Simulation summary

With PBE, we obtain for rhombohedral ordered Ga0.5Al1.5S3 (R3) (+0.8% (0001) biaxial strain) a static permittivity of 19.
Calculations on cubic Ag4Zn3Sc (Im-3m) with PET-MAD-S 1.6 (machine-learned potential) yield an energy of formation of 0.0 eV per atom.
With r²SCAN, we obtain for cubic NbHf3O8 (Pm-3m) (+1.5% (001) biaxial strain) (remark: doubtful: the average over energy may be far from the value at the Fermi level itself, and can even change the other way) a density of states within about 0.4 eV of the Fermi level of 0.334 states/eV per atom.
Calculations on orthorhombic TlKTe (Pnma) with PBEsol yield an energy of formation of -0.6 eV per atom.
With PBEsol, we obtain for monoclinic FeLi2S3 (Cm) a net moment of 0.0 μB per atom.
With r²SCAN+D4, we obtain for GaSb a volume of 28 Å³ per atom.
Calculations on trigonal C5Si (P3m1) with PBEsol yield a volume of 7 Å³ per atom.
With r²SCAN, we obtain for TiScO3 (P3m1) (at 5 GPa) a net moment of 0.2 μB per atom.
With r²SCAN, we obtain for HfSi5N8 (Pm) a density of 4.495 g/cm³, a mean distance to the nearest neighbour of 1.748 Å, a lattice constant a of 7.762 Å, a lattice constant b of 2.982 Å, a lattice constant c of 7.807 Å and a β of the conventional cell of 118.2 °.
With PBEsol, we obtain for CuPt-ordered GaP0.5As0.5 (R3m) a lowest optical phonon at the zone centre (negative if imaginary) of 65.63 cm⁻¹.
Calculations on GeSiS4 (I-4) with LDA yield an energy of formation of -0.6 eV per atom.
With PET-OMat-S (machine-learned potential), we obtain for rhombohedral CuCo (R-3m) (at a pressure of 12 GPa) a volume of 11 Å³ per atom.